First-principles data

Within DFT-PBEsol, B substituting for C in Hf2Ti2CN3 in P4/mmm (1 in 4) is found to have a density of states within about 0.4 eV of the Fermi level of 0.345 states/eV per atom.
Sr2LaCu9 in C2/m was studied in DFT-PBEsol, where its density of states within about 0.4 eV of the Fermi level equals 0.529 states/eV per atom.
orthorhombic titanium silicide Ti2Si3 in Fmmm, No. 69 was studied in DFT-HSE06, where its density of states within about 0.4 eV of the Fermi level equals 0.241 states/eV per atom.
A neutral vacancy on the Al sublattice (site 2 of 3) in tetragonal Zr2NiAl8 intermetallic in P4/mmm, No. 123 (33-atom host supercell) was studied in TM, where its density of states within about 0.4 eV of the Fermi level equals 0.355 states/eV per atom.